1. Sr2TiO4 in the Ruddlesden-Popper structure with lanthanum on strontium sites and aluminum on titanium sites (1 La and 1 Al in 4 formula units), lowest arrangement found, stress-free, space group Pmm2, the ideal Ruddlesden-Popper cell's axes a ≤ b: r2SCAN+rVV10 (remark: this method missed its lab check) soft-mode frequency along the a axis 169 cm-1, soft-mode frequency along the b axis 169 cm-1, soft-mode frequency along the c axis 229 cm-1, soft-mode fraction of the ionic dielectric constant along a 0.20, relative contribution of the soft mode to the lattice dielectric constant along b 0.20, ratio of the soft-mode dielectric strength to the ionic permittivity along c 0.35
2. perovskite-structured BaSnO3, (001) layer biaxially strained by -3%, I4/mcm space group, pseudocubic a axis no longer than b: LDA (remark: the same calculation in r2SCAN+rVV10 missed its lab check; r2SCAN+rVV10 missed a lab check of how strain shifts anatase's soft mode) soft-mode frequency along the a axis 147 cm-1, soft-mode frequency along the b axis 147 cm-1, soft-mode frequency along the c axis 218 cm-1, soft-mode fraction of the ionic dielectric constant along a 0.20, relative contribution of the soft mode to the lattice dielectric constant along b 0.20, ratio of the soft-mode dielectric strength to the ionic permittivity along c 0.90
3. perovskite-structured SrSnO3, (001)-oriented film under +2% biaxial strain, Pnma phase, pseudocubic axes with a ≤ b: LDA (remark: the same calculation in r2SCAN+rVV10 missed its lab check; r2SCAN+rVV10 missed a lab check of how strain shifts anatase's soft mode) soft-mode frequency along the a axis 150 cm-1, soft-mode frequency along the b axis 150 cm-1, soft-mode frequency along the c axis 138 cm-1, soft-mode fraction of the ionic dielectric constant along a 0.14, relative contribution of the soft mode to the lattice dielectric constant along b 0.14, ratio of the soft-mode dielectric strength to the ionic permittivity along c 0.39
4. TiO2 (rutile), (111) film strained 50% of the way to the lattice of SnO2, space group Cc, the ideal rutile cell's axes a ≤ b: PBEsol (remark: the same calculation in r2SCAN+rVV10 missed its lab check; the cell is polar, so this may be a frozen ferroelectric's response; r2SCAN+rVV10 missed a lab check of how strain shifts anatase's soft mode; undoped rutile TiO2 comes out much too soft) soft-mode frequency along the a axis 67 cm-1, soft-mode frequency along the b axis 67 cm-1, soft-mode frequency along the c axis 62 cm-1, soft-mode fraction of the ionic dielectric constant along a 0.15, relative contribution of the soft mode to the lattice dielectric constant along b 0.15, ratio of the soft-mode dielectric strength to the ionic permittivity along c 0.77
5. anatase TiO2 with 2 Sc for Ti and 1 O vacancy in 8 formula units, lowest arrangement found, stress-free, space group P1, the ideal anatase cell's axes a ≤ b: r2SCAN+rVV10 (remark: this method missed its lab check; the anatase cell is probably only metastable; the anatase cell is partly reconstructed) soft-mode frequency along the a axis 400 cm-1, soft-mode frequency along the b axis 342 cm-1, soft-mode frequency along the c axis 239 cm-1, soft-mode fraction of the ionic dielectric constant along a 0.17, relative contribution of the soft mode to the lattice dielectric constant along b 0.12, ratio of the soft-mode dielectric strength to the ionic permittivity along c 0.11
6. rock-salt-structured MgO with Mg-site Be substitution (1 in 16 f.u.), (111) film at +2% biaxial strain, space group Cm, pseudocubic axes a ≤ b ≤ c: PBEsol (remark: the same calculation in r2SCAN+rVV10 missed its lab check; r2SCAN+rVV10 missed a lab check of how strain shifts anatase's soft mode) soft-mode frequency along the a axis 348 cm-1, soft-mode frequency along the b axis 348 cm-1, soft-mode frequency along the c axis 348 cm-1, soft-mode fraction of the ionic dielectric constant along a 0.19, relative contribution of the soft mode to the lattice dielectric constant along b 0.17, ratio of the soft-mode dielectric strength to the ionic permittivity along c 0.17
7. layered Ruddlesden-Popper perovskite Ba3Hf2O7, epitaxial (001) film at +2% misfit strain, I4/mmm symmetry, axes referred to the undistorted Ruddlesden-Popper cell, a ≤ b: r2SCAN+rVV10 (remark: this method missed its lab check; functionals give different space groups; r2SCAN+rVV10 missed a lab check of how strain shifts anatase's soft mode) soft-mode frequency along the a axis 97 cm-1, soft-mode frequency along the b axis 97 cm-1, soft-mode frequency along the c axis 126 cm-1, soft-mode fraction of the ionic dielectric constant along a 0.28, relative contribution of the soft mode to the lattice dielectric constant along b 0.28, ratio of the soft-mode dielectric strength to the ionic permittivity along c 0.25
8. Al-doped rutile TiO2 with 2 Al replacing Ti and 2 interstitial H per 8 formula units, space group P1, lowest-energy configuration sampled, fully relaxed at zero pressure, a ≤ b in the parent rutile frame: r2SCAN+rVV10 (remark: this method missed its lab check; undoped rutile TiO2 comes out much too soft) soft-mode frequency along the a axis 158 cm-1, soft-mode frequency along the b axis 119 cm-1, soft-mode frequency along the c axis 139 cm-1, soft-mode fraction of the ionic dielectric constant along a 0.20, relative contribution of the soft mode to the lattice dielectric constant along b 0.23, ratio of the soft-mode dielectric strength to the ionic permittivity along c 0.38
9. perovskite SrTiO3 with 2 Gd substituting for Sr and 1 Sr vacancy per 4 formula units, lowest-energy ordering sampled, stress-free Pm structure, pseudocubic axes labeled so that a ≤ b ≤ c: PBEsol (remark: the same calculation in r2SCAN+rVV10 missed its lab check; the cell is polar, so this may be a frozen ferroelectric's response; omits the quantum motion that keeps real SrTiO3 non-polar) soft-mode frequency along the a axis 95 cm-1, soft-mode frequency along the b axis 177 cm-1, soft-mode frequency along the c axis 128 cm-1, soft-mode fraction of the ionic dielectric constant along a 0.11, relative contribution of the soft mode to the lattice dielectric constant along b 0.14, ratio of the soft-mode dielectric strength to the ionic permittivity along c 0.41
10. anatase TiO2 with 2 O replaced by N and 1 O vacancy per 16 f.u., stress-free Pm cell, most stable ordering found, in the frame of the ideal anatase cell with a ≤ b: PBEsol (remark: the same calculation in r2SCAN+rVV10 missed its lab check) soft-mode frequency along the a axis 248 cm-1, soft-mode frequency along the b axis 234 cm-1, soft-mode frequency along the c axis 310 cm-1, soft-mode fraction of the ionic dielectric constant along a 0.10, relative contribution of the soft mode to the lattice dielectric constant along b 0.48, ratio of the soft-mode dielectric strength to the ionic permittivity along c 0.11
11. perovskite-structured NaTaO3, (001) film at -3% biaxial strain, space group Pna21, pseudocubic axes a ≤ b: r2SCAN+rVV10 (remark: this method missed its lab check; the cell is polar, so this may be a frozen ferroelectric's response; r2SCAN+rVV10 missed a lab check of how strain shifts anatase's soft mode; the soft mode is very sensitive to the pseudopotentials) soft-mode frequency along the a axis 99 cm-1, soft-mode frequency along the b axis 99 cm-1, soft-mode frequency along the c axis 64 cm-1, soft-mode fraction of the ionic dielectric constant along a 0.25, relative contribution of the soft mode to the lattice dielectric constant along b 0.25, ratio of the soft-mode dielectric strength to the ionic permittivity along c 0.61
12. layered Ruddlesden-Popper perovskite Ba2SnO4, unstressed I4/mmm phase, ideal Ruddlesden-Popper setting with a ≤ b: r2SCAN+rVV10 (remark: this method missed its lab check) soft-mode frequency along the a axis 125 cm-1, soft-mode frequency along the b axis 125 cm-1, soft-mode frequency along the c axis 161 cm-1, soft-mode fraction of the ionic dielectric constant along a 0.48, relative contribution of the soft mode to the lattice dielectric constant along b 0.48, ratio of the soft-mode dielectric strength to the ionic permittivity along c 0.54
13. TiO2 (rutile), epitaxial (001) film, +1% misfit strain, P42/mnm phase, ideal rutile frame with a ≤ b: LDA (remark: the same calculation in r2SCAN+rVV10 missed its lab check; r2SCAN+rVV10 missed a lab check of how strain shifts anatase's soft mode; undoped rutile TiO2 comes out much too soft) soft-mode frequency along the a axis 104 cm-1, soft-mode frequency along the b axis 104 cm-1, soft-mode frequency along the c axis 99 cm-1, soft-mode fraction of the ionic dielectric constant along a 0.99, relative contribution of the soft mode to the lattice dielectric constant along b 0.99, ratio of the soft-mode dielectric strength to the ionic permittivity along c 1
14. coherent, periodic multilayer of rock-salt-type SrO and BaO with layers parallel to (001), alternating layers 3 and 1 cation planes thick, unstressed, P4/mmm structure, pseudocubic setting with a ≤ b: r2SCAN+rVV10 (remark: this method missed its lab check) soft-mode frequency along the a axis 166 cm-1, soft-mode frequency along the b axis 166 cm-1, soft-mode frequency along the c axis 99 cm-1, soft-mode fraction of the ionic dielectric constant along a 0.82, relative contribution of the soft mode to the lattice dielectric constant along b 0.82, ratio of the soft-mode dielectric strength to the ionic permittivity along c 0.80
15. perovskite SrTiO3, (111) film clamped to the lattice of SrRuO3, space group C2/c, pseudocubic axes a ≤ b ≤ c: LDA (remark: the same calculation in r2SCAN+rVV10 missed its lab check; functionals disagree on whether it's polar; its symmetry isn't settled; r2SCAN+rVV10 missed a lab check of how strain shifts anatase's soft mode; omits the quantum motion that keeps real SrTiO3 non-polar) soft-mode frequency along the a axis 17 cm-1, soft-mode frequency along the b axis 17 cm-1, soft-mode frequency along the c axis 17 cm-1, soft-mode fraction of the ionic dielectric constant along a 0.78, relative contribution of the soft mode to the lattice dielectric constant along b 0.88, ratio of the soft-mode dielectric strength to the ionic permittivity along c 0.88
16. a (001) superlattice of rock-salt MgO and BeO, 3 and 1 cation planes in turn, stress-free, space group P21, pseudocubic axes a ≤ b: r2SCAN+rVV10 (remark: this method missed its lab check; functionals give different space groups) soft-mode frequency along the a axis 420 cm-1, soft-mode frequency along the b axis 409 cm-1, soft-mode frequency along the c axis 256 cm-1, soft-mode fraction of the ionic dielectric constant along a 0.44, relative contribution of the soft mode to the lattice dielectric constant along b 0.51, ratio of the soft-mode dielectric strength to the ionic permittivity along c 0.28
17. a (100) superlattice of anatase TiO2 and HfO2, 1 and 1 cation planes in turn, stress-free, space group P21/m, the ideal anatase cell's axes: r2SCAN+rVV10 (remark: this method missed its lab check) soft-mode frequency along the a axis 155 cm-1, soft-mode frequency along the b axis 47 cm-1, soft-mode frequency along the c axis 300 cm-1, soft-mode fraction of the ionic dielectric constant along a 0.12, relative contribution of the soft mode to the lattice dielectric constant along b 0.26, ratio of the soft-mode dielectric strength to the ionic permittivity along c 0.11
18. rock-salt-structured MgO with Mg-site Be substitution (5 in 16 f.u.), most favorable arrangement found, cell and ions relaxed, space group P1, referred to pseudo-cubic axes a ≤ b ≤ c: PBEsol (remark: the same calculation in r2SCAN+rVV10 missed its lab check; the rock-salt cell is probably only metastable) soft-mode frequency along the a axis 402 cm-1, soft-mode frequency along the b axis 378 cm-1, soft-mode frequency along the c axis 424 cm-1, soft-mode fraction of the ionic dielectric constant along a 0.12, relative contribution of the soft mode to the lattice dielectric constant along b 0.12, ratio of the soft-mode dielectric strength to the ionic permittivity along c 0.11
19. perovskite SrHfO3 with 1 Hf substituting for Sr and 1 Sr vacancy per 8 formula units, lowest arrangement found, stress-free, space group Pmm2, pseudocubic axes a ≤ b ≤ c: LDA (remark: the same calculation in r2SCAN+rVV10 missed its lab check) soft-mode frequency along the a axis 45 cm-1, soft-mode frequency along the b axis 75 cm-1, soft-mode frequency along the c axis 167 cm-1, soft-mode fraction of the ionic dielectric constant along a 0.42, relative contribution of the soft mode to the lattice dielectric constant along b 0.14, ratio of the soft-mode dielectric strength to the ionic permittivity along c 0.11
20. rutile-structured TiO2 with Ti-site Sn substitution (1 in 8 f.u.), (110) epi layer, fully strained to SnO2, sp. gr. Cm, ideal rutile cell setting, a ≤ b: LDA (remark: the same calculation in r2SCAN+rVV10 missed its lab check; the cell is polar, so this may be a frozen ferroelectric's response; r2SCAN+rVV10 missed a lab check of how strain shifts anatase's soft mode; undoped rutile TiO2 comes out much too soft) soft-mode frequency along the a axis 50 cm-1, soft-mode frequency along the b axis 50 cm-1, soft-mode frequency along the c axis 104 cm-1, soft-mode fraction of the ionic dielectric constant along a 0.16, relative contribution of the soft mode to the lattice dielectric constant along b 0.16, ratio of the soft-mode dielectric strength to the ionic permittivity along c 0.16
21. perovskite SrTiO3 with 2 Sc for Ti and 1 O vacancy in 4 formula units, lowest arrangement found, stress-free, space group Cm, pseudocubic axes a ≤ b ≤ c: r2SCAN+rVV10 (remark: this method missed its lab check; omits the quantum motion that keeps real SrTiO3 non-polar) soft-mode frequency along the a axis 152 cm-1, soft-mode frequency along the b axis 184 cm-1, soft-mode frequency along the c axis 115 cm-1, soft-mode fraction of the ionic dielectric constant along a 0.18, relative contribution of the soft mode to the lattice dielectric constant along b 0.13, ratio of the soft-mode dielectric strength to the ionic permittivity along c 0.24
22. Ruddlesden-Popper Sr3Ti2O7, (001) film at -3% biaxial strain, space group Ccce, the ideal Ruddlesden-Popper cell's axes a ≤ b: PBEsol (remark: the same calculation in r2SCAN+rVV10 missed its lab check; r2SCAN+rVV10 missed a lab check of how strain shifts anatase's soft mode) soft-mode frequency along the a axis 142 cm-1, soft-mode frequency along the b axis 142 cm-1, soft-mode frequency along the c axis 210 cm-1, soft-mode fraction of the ionic dielectric constant along a 0.11, relative contribution of the soft mode to the lattice dielectric constant along b 0.11, ratio of the soft-mode dielectric strength to the ionic permittivity along c 0.45
23. TiO2 (rutile), (001) film strained 25% of the way to the lattice of MoO2, space group I212121, the ideal rutile cell's axes a ≤ b: LDA (remark: the same calculation in r2SCAN+rVV10 missed its lab check; its symmetry isn't settled; r2SCAN+rVV10 missed a lab check of how strain shifts anatase's soft mode; undoped rutile TiO2 comes out much too soft) soft-mode frequency along the a axis 101 cm-1, soft-mode frequency along the b axis 101 cm-1, soft-mode frequency along the c axis 100 cm-1, soft-mode fraction of the ionic dielectric constant along a 0.11, relative contribution of the soft mode to the lattice dielectric constant along b 0.11, ratio of the soft-mode dielectric strength to the ionic permittivity along c 1
24. Sn-doped BaTiO3 perovskite (4 Sn replacing Ti per 8 f.u.), a single unstressed quasirandom cell of Cc symmetry, pseudocubic lattice parameters a ≤ b ≤ c: r2SCAN+rVV10 (remark: this method missed its lab check) soft-mode frequency along the a axis 240 cm-1, soft-mode frequency along the b axis 228 cm-1, soft-mode frequency along the c axis 228 cm-1, soft-mode fraction of the ionic dielectric constant along a 0.26, relative contribution of the soft mode to the lattice dielectric constant along b 0.12, ratio of the soft-mode dielectric strength to the ionic permittivity along c 0.12